Pd4Ni2Ge3 [Amm2], Li substituting for Pd (site 3 of 3), 25% Li by DFT-LDA → DOS within ~0.4 eV of EF 0.211 states/eV per atom
In2CO [P-6m2], (11-20) surface, 3.9 Å film by DFT (PBEsol) → avg. NN distance rNN 2.139 Å, film thickness (nucleus to nucleus) 2.706 Å, smallest interatomic separation 2.126 Å
Re2B [I4/mcm, tetragonal] by DFT-LDA → DOS within ~0.4 eV of EF 0.467 states/eV per atom
CoNi3Si8 [Pmmm, orthorhombic], As dopant on a Si site (As_Si) (next to 4 Ni), 1 in every 16 substituted by DFT (PBEsol) → lattice constant a 3.810 Å, lattice parameter b 5.399 Å, lattice parameter c 7.613 Å, avg. dopant–NN distance (4 neighbors) 2.380 Å, ΔV_atom/V_atom 2.017 %
Au5Ag(100) surface [C2/m, monoclinic], thickness t = 21.5 Å by EAM (force field) → E_surf 1.0 J m⁻²
CaTlScN2 [R3m], (11-20) surface, 5.1 Å film by DFT (PBE) (remark: doubtful: it includes the strain energy of another functional's geometry) → E_surf 1.2 J m⁻²
Sn2Ge2Se3S5, two-dimensional crystal by PW91 (remark: doubtful: it includes the strain energy of another functional's geometry) → alloy formation energy referenced to the corresponding SnGeSe4 and SnGeS4 sheets -1.030 meV atom⁻¹
AlInO3 [P63/mmc, hexagonal] by DFT (PBEsol) → V/N 11 Å³ per atom
NaAgCl2(110) surface [P4/mmm, tetragonal], thickness t = 11.0 Å by HSE06@PBE → calculated Eg^dir 4.270 eV
Rb3NbO8 [I-42m, tetragonal], neutral Rb vacancy (V_Rb) (8-fold site), simulation box of 24 atoms by DFT-LDA → cell spin magnetic moment 0.999 μB, max. atomic spin moment ms 0.105 μB
InGaAlN3 [P3m1], neutral In vacancy (site 2 of 2), 36-atom cell by DFT (PBEsol) (remark: doubtful: the moment doesn't fit the electron count, so bands are partly filled on this k-mesh) → cell spin magnetic moment 2.745 μB, max. atomic spin moment ms 0.488 μB
NaBiO2(001) surface [C2/c, monoclinic], thickness t = 4.8 Å by DFT (PBE) → E_vac − E_CBM 2.4 eV